Task: estimate the HSE06 hybrid DFT result for B on C's site with added H near the interface of SiO2 on the polar faces of 4H-SiC (6.4 Å into the 4H-SiC from interface 1, the Si face, (0001), of 4H-SiC against SiO2) (remark: one site in one model; the passivant doesn't stay bonded at the defect; not checked against measurements).
Answer: energy gained by moving H from an interstitial site 7.0 Å into 4H-SiC to the bound site, EF at the conduction-band edge of 4H-SiC -0.37 eV